Calculated properties

Q: What does r²SCAN give for a Mo_i center in ordered PbZr0.5Ti0.5O3 [R3m, no. 160] (remark: the spin is unsure; a lower state may be missing; this charge state isn't settled)?
A: The m_loc(Mo), q = -1, PAW-sphere projection is 0.97 μ_B.

Task: estimate the r²SCAN result for a Mo_Li center in ferroelectric lithium metatantalate [R3c, no. 161] (remark: the spin is unsure).
Answer: m_loc(Mo), q = +4, PAW-sphere projection 0.83 μ_B, m_loc(Mo), q = +3, PAW-sphere projection 1.64 μ_B, m_loc(Mo), q = +2, PAW-sphere projection 2.40 μ_B and m_loc(Mo), q = +1, PAW-sphere projection 1.75 μ_B

Task: estimate the r²SCAN result for Mo on C's site in C [Fd-3m] (remark: the spin is unsure).
Answer: m_loc(Mo), q = -1, PAW-sphere projection 0.82 μ_B

Task: estimate the r²SCAN result for interstitial Mo in tetragonal BaTiO3 [P4mm] (remark: the perfect host is probably unstable at 0 K; the spin is unsure; a lower state may be missing).
Answer: m_loc(Mo), q = +5, PAW-sphere projection 0.70 μ_B, m_loc(Mo), q = +4, PAW-sphere projection 1.37 μ_B, m_loc(Mo), q = +3, PAW-sphere projection 2.18 μ_B, m_loc(Mo), q = +2, PAW-sphere projection 2.76 μ_B and m_loc(Mo), q = +1, PAW-sphere projection 2.49 μ_B

Task: estimate the r²SCAN result for a Mo_Hf center in hafnon (hafnium(IV) silicate) (remark: the spin is unsure).
Answer: m_loc(Mo), q = 0, PAW-sphere projection 1.74 μ_B, m_loc(Mo), q = -1, PAW-sphere projection 2.59 μ_B and m_loc(Mo), q = -4, PAW-sphere projection 1.72 μ_B

Task: estimate the r²SCAN result for a Mo_Nb center in zeta-diniobium pentoxide (remark: the spin is unsure).
Answer: m_loc(Mo), q = -2, PAW-sphere projection 1.94 μ_B